- bare, unpassivated amorphous InGaZnO4, Cl atom (bonded to Zr) of intact adsorbed ZrCl4, adsorbate coverage of 0.86 per nm²: r2SCAN on r2SCAN+rVV10 geometries (remark: one small patch, and a learned potential made the glass) Bader charge of Cl (ground state) -0.59 e, Bader charge of Cl (with the core hole, counting its charge) 0.10 e, adsorbate's gain of Bader electrons with the core hole (which overstates the charge transfer) 0.26
- outdiffusion of hydrogen at the CoSi2(111) surface with Si termination, initial state: most stable subsurface site down to 2.58 Å, final state: most stable surface site, 2.0 H atoms nm⁻²: BEEF-vdW on rescaled rev-vdW-DF2 geometries (remark: not checked against measurements; the thin clean slab is slightly more stable with its upper planes slid) overall barrier (without zero-point energy) 0.13 eV
- gaseous CHF2CF2CHF2⁺, doublet, cation of: 1,1,2,2,3,3-hexafluoropropane: ωB97X-D3(BJ) shortest C-F bond length 1.278 Å, longest C-F bond length 1.339 Å, C-H bond length 1.100 Å, shortest C-C bond length 1.561 Å, longest C-C bond length 2.043 Å
- Si(001)/Si2N2O system, Si dangling bond (backed by three Si, a centre of the Pb family) near the interface, 0.8 Å into the Si from interface 1, total charge -1, reaction: Si-H + H in a bond of the channel → bare Si + H2: r2SCAN meta-GGA (remark: one path at one site in one model; the bonds that change differ from those named; the same calculation in HSE06 missed its lab check) forward barrier 1.03 eV, reverse barrier 0.23 eV, reaction energy (final less initial state) 0.80 eV
- elementary reaction Ti(CH3CH(CH2)CH3)(CH3)Cl2* → Ti(CH3)Cl2* + CH3CH(CH2)CH3* on the Al termination of Al3Ti(110): r2SCAN+rVV10//rev-vdW-DF2 (remark: the same calculation in rev-vdW-DF2 missed its lab check) activation barrier from the adsorbed reactant 0.53 eV
- reaction Ru(tmm)(CO)* → Ru(tmm)* + CO* on Ru(10-15), tmm: trimethylenemethane: optB88-vdW//rev-vdW-DF2 (remark: this method puts whole depositions too far uphill) reaction energy (each species adsorbed separately) 0.09 eV
- RhAl(100)-Rh (CsCl prototype), flat clean surface, primitive surface mesh: LAK + Boltzmann transport (remark: the same calculation in r2SCAN missed its lab check on pure metals) diffuseness 1 - p of electron scattering (share of drift momentum lost, 0 if specular) 0.016, added resistivity times thickness per surface of a thick film 0.70 μΩ cm nm, diffuseness 1 - p of electron scattering (share of drift momentum lost, 0 if specular) (before relaxation) 0.018, added resistivity times thickness per surface of a thick film (if it were fully diffuse) 43.25 μΩ cm nm
- SiO2/4H-SiC stack with (0001) and (000-1) interfaces, Si atom (bonded to 4 O at 1.57 to 1.76 Å; 2.6 Å from the defect's centre; 5.4 Å into the amorphous SiO2 from the interface at the C face (000-1) of 4H-SiC) at an O vacancy (charge +2; 3.8 Å into the amorphous SiO2 from the interface at the C face (000-1) of 4H-SiC) in a stack: PBEsol ΔSCF on HSE06 geometries (remark: atoms' shifts narrowly missed their lab check; one small model of the interface; atoms move off their sites; the frozen core made Si's shifts 12% too large in test molecules; includes this model's interface dipole) core-level Si 2p binding-energy shift (relative to the mean line inside the 4H-SiC without the defect) 4.47 eV, initial-state part of the Si 2p shift (relative to the mean line inside the 4H-SiC without the defect) 2.86 eV, final-state (screening) part of the Si 2p shift (relative to the mean line inside the 4H-SiC without the defect) 1.61 eV
- CuH on the (111) surface of copper: rev-vdW-DF2 (remark: this method missed its lab check) formation energy (against Cu(s) and H2(g)) 0.84 eV
- c-Si, substitutional Ca dopant (Ca(Si)): r2SCAN meta-GGA (remark: may be far off, from a poor partition) Bader charge of the Ca atom (defect charge +2) 1.36 e, Bader charge of the Ca atom (defect charge +1) 1.33 e, Bader charge of the Ca atom (defect charge 0) 1.32 e, Bader charge of the Ca atom (defect charge -1) 1.32 e, Bader charge of the Ca atom (defect charge -2) 1.31 e
- InAs [F-43m], stretched along [111], otherwise unconstrained: r2SCAN meta-GGA transverse strain (perpendicular to the load and to [1-10], at 1% tensile strain) -0.2 %, transverse strain (perpendicular to the load and to [1-10], at 2.5% tensile strain) -0.5 %, transverse strain (perpendicular to the load and to [1-10], at 5% tensile strain) -1.0 %, transverse strain (perpendicular to the load and to [1-10], at 7.5% tensile strain) -1.4 %, transverse strain (perpendicular to the load and to [1-10], at 10% tensile strain) -1.7 %, transverse strain (perpendicular to the load and to [1-10], at 12.5% tensile strain) -1.9 %
- antipolar orthorhombic (Pbca) HfO2 doped with 12.5 cat.% Nd, charge-compensated by oxygen vacancies on 3.12% of the O sites, relaxed lattice parameters and positions (zero stress), one Hf28Nd4O62 SQS, no configurational averaging: r2SCAN+rVV10 (remark: not checked against measurements) shortest edge of the pseudocubic cell 5.073 Å, middle edge of the pseudocubic cell 5.136 Å, longest edge of the pseudocubic cell 5.240 Å